r2SCAN predicts that P replacing S (site 5 of 6) in HfNbSnS6 (P3m1) (1 in 24) (remark: doubtful: it includes the strain energy of another functional's geometry) has a substitution energy of 1.5 eV.
r2SCAN predicts that Fe3Co2Pt (1 1 0) (P4/mmm) (3.9 Å film) has a density of states within about 0.2 eV of the Fermi level of 0.615 states/eV per atom, a spin polarisation near the Fermi level of -42.37 % and a largest spin moment on one atom of 3.206 μB.
PBE gives a (11-20)-oriented film of germanium(II) telluride (about 13 Å thick) a lattice constant a of 4.360 Å, a lattice constant b of 7.305 Å, a mean distance to the nearest neighbour of 2.807 Å and a height between the outermost atoms of 10.80 Å.
PBE+D3(BJ) gives a 2D sheet of Ga2TeSe (P3m1) (1 layer) a cleavage energy of 0.3 J/m2.